Computed values

We ran ωB97M-V/SMD//B3LYP-D4 on the aqueous cleavage of the Si-O bond of Si(OH)3-OAl(OH)3⁻ (a cluster model of a silicate of Al) by acid hydrolysis with H3O⁺ (3 extra explicit H2O, [etchant] = 1 M, associative pathway) (remark: this method missed its lab check; in ωB97M-V/SMD it lies below a neighboring minimum, so is no barrier from that side; includes the metal's uptake of water; the metal may hold too few waters; forms with a further bridge, which can be much lower, were left out) and found that its G_rel of the Si–O bond-forming, H-transfer transition state TS1 (25 °C, zero at separated reactants) is 42.1 kJ/mol and its free energy of the third transition state (Si-O bond breaking with hydrogen transfer) with respect to the isolated reactants at 25 °C is 48.7 kJ/mol. We ran r²SCAN with semicore states on an O atom (bonded to 1 In and 3 Zn at 1.89 to 2.23 Å) in amorphous indium gallium zinc oxide with an atomic ratio of In:Ga:Zn = 2:1:3 (quenched structure 1, no defects) (remark: such values missed their lab check; a learned potential made the glass) and found that its oxygen-17 quadrupolar coupling C_Q is -2.69 MHz. When orthorhombic YPd in Cmcm is calculated with r²SCAN (remark: not checked against measurements), the G/A (ballistic) across (001) is 0.739 ×10¹⁵ S/m², the G/A (ballistic) across (100) is 0.566 ×10¹⁵ S/m², the G/A (ballistic) across (010) is 0.405 ×10¹⁵ S/m², the G/A (ballistic) across (110) is 0.569 ×10¹⁵ S/m², the G/A (ballistic) across (101) is 0.687 ×10¹⁵ S/m² and the G/A (ballistic) across (011) is 0.695 ×10¹⁵ S/m². We ran r²SCAN on r²SCAN+rVV10 geometries on a surface W atom (bonded to H and 10 W, and to 2 C of the adsorbate; 0.1 Å above the adsorbate-free surface's top heavy atom) beside reacted GaEt3 (split into C4H10Ga (on W) and C2H5 (on W)) on bare W(110) (coverage 0.88 per nm²) (remark: other products may be lower) and found that its Bader atomic charge q(W) in the electronic ground state is 0.21 e and its final-state Bader charge of W, including the core-hole charge is -0.36 e.